Computed values

| formula | case | functional | remark | result |
|---|---|---|---|---|
| gas-phase reaction MoOF4 + Si(OH)2(OSiH3)2 → MoO(OSi(OH)(OSiH3)2)F3 + HF | second reactant: a molecular model of a geminal silanol; surface modeled: silica | r2SCAN-D4//ωB97X-D3(BJ) | not checked against measurements; the new group bends back onto the metal, which a surface may not allow | reaction enthalpy ΔHr (298 K) -5.5 kJ mol⁻¹ |
| gas-phase reaction cyclo[CH(CH3)CH2CH2CH2CH2CH2] → cyclo[CH(CH3)CH2CH2CH2CHCH] + H2 | - | RPBE//PBE0-D3(BJ) | not checked against measurements | heat of reaction, ΔH, at 298 K 99.3 kJ mol⁻¹ |
| gas-phase ligand exchange Ti(N(CH3)2)2Cl2 + AlH3 → TiH(N(CH3)2)Cl2 + AlH2(N(CH3)2) | - | PBE0-D3(BJ)//ωB97X-D3(BJ) | not checked against measurements | reaction enthalpy ΔHr (298 K) 32.1 kJ mol⁻¹ |
| gas-phase reaction Hf(NMe2)3(OEt) → HfH(NMe2)3 + MeCHO | - | PBE0-D3(BJ) | not checked against measurements | ΔrH(298 K) 232.0 kJ mol⁻¹; ΔS of reaction at T = 298 K and p = 1 bar 150 J/(mol K) |
| gas-phase reaction cyclo[C(CH3)(SiCl3)CHCHCHCH] → cyclo[C(CH2)CHCHCHCH] + SiHCl3 | - | optB88-vdW//PBE0-D3(BJ) | not checked against measurements | heat of reaction, ΔH, at 298 K 118.0 kJ mol⁻¹ |
| gas-phase reaction Nb(NtBu)H(NEt2)2 → Nb(NtBu)(NEt2) + HNEt2 | - | CCSD(T)//PBE0-D3(BJ) | not checked against measurements; a ground state's spin is unsure | ΔrH(298 K) 323.3 kJ mol⁻¹ |
| gas-phase reaction Pt(MeCp)(CH3)3 → Pt(CH3)2 + cyclo[C(CH3)CH(CH3)CHCHCH] | - | ωB97M(2)//PBE0-D3(BJ) | not checked against measurements | heat of reaction, ΔH, at 298 K 174.8 kJ mol⁻¹ |
| the gas-phase reaction SiF3(NEt2) → SiHF3 + EtN=CHMe | - | CCSD(T)//PBE0-D3(BJ) | not checked against measurements | ΔrH(298 K) 145.3 kJ mol⁻¹ |
| gas-phase reaction AlH3(NEtMe2) → AlH(NEtMe2) + H2 | - | PBE0-D3(BJ) | not checked against measurements | ΔrH(298 K) 183.6 kJ mol⁻¹; ΔS of reaction at T = 298 K and p = 1 bar 125 J/(mol K) |
| gas-phase reaction GaMe2(NHEt) → GaMe2(NH2) + C2H4 | - | ωB97M-V//PBE0-D3(BJ) | not checked against measurements | ΔrH(298 K) 64.6 kJ mol⁻¹; reaction Gibbs free energy at 298 K and 1 bar 18 kJ mol⁻¹; reaction Gibbs free energy at 500 K and 1 bar -15 kJ mol⁻¹; reaction Gibbs free energy at 700 K and 1 bar -48 kJ mol⁻¹ |
| gas-phase reaction Ge(OMe)2 → GeH(OMe) + HCHO | - | ωB97M-V//PBE0-D3(BJ) | not checked against measurements | ΔrH(298 K) 191.2 kJ mol⁻¹; reaction Gibbs free energy at 298 K and 1 bar 147 kJ mol⁻¹; reaction Gibbs free energy at 500 K and 1 bar 116 kJ mol⁻¹; reaction Gibbs free energy at 700 K and 1 bar 85 kJ mol⁻¹ |
| gas-phase reaction HCl + SiF(OSiH3)3 → HF + SiCl(OSiH3)3 | second reactant: a molecular model of a fluoride; surface modeled: silica | PBE0-D3(BJ)//ωB97X-D3(BJ) | not checked against measurements | reaction enthalpy ΔHr (298 K) 46.4 kJ mol⁻¹ |
| gas-phase reaction Ti(N(CH3)2)4 + C6H5OH → Ti(OC6H5)(N(CH3)2)3 + HN(CH3)2 | second reactant: a molecular model of a phenolic hydroxyl; surface modeled: an oxidised carbon mask, or a resist | ωB97M-V//ωB97X-D3(BJ) | not checked against measurements | reaction enthalpy ΔHr (298 K) -74.6 kJ mol⁻¹; reaction Gibbs energy ΔrG at 100 °C and 1 bar -73.6 kJ mol⁻¹; reaction Gibbs energy ΔrG at 200 °C and 1 bar -72.9 kJ mol⁻¹; reaction Gibbs energy ΔrG at 300 °C and 1 bar -71.9 kJ mol⁻¹; reaction Gibbs energy ΔrG at 400 °C and 1 bar -70.9 kJ mol⁻¹ |
| gas-phase reaction BaCp2 + H2O → BaCp(OH) + CpH | - | ωB97M-V//PBE0-D3(BJ) | not checked against measurements | ΔrH(298 K) 65.6 kJ mol⁻¹; reaction Gibbs free energy at 298 K and 1 bar 56 kJ mol⁻¹; reaction Gibbs free energy at 500 K and 1 bar 48 kJ mol⁻¹; reaction Gibbs free energy at 700 K and 1 bar 41 kJ mol⁻¹ |
| gas-phase reaction MoO2F2 + H2 → MoO2HF + HF | - | CCSD(T)//PBE0-D3(BJ) | not checked against measurements | ΔrH(298 K) 105.7 kJ mol⁻¹ |
| gas-phase reaction Si(CH3)3(OC(CF3)(CHC(CF3)(O))) → Si(CH2)(CH3)(OC(CF3)(CHC(CF3)(O))) + CH4 | - | rev-vdW-DF2//PBE0-D3(BJ) | not checked against measurements | heat of reaction, ΔH, at 298 K 109.5 kJ mol⁻¹ |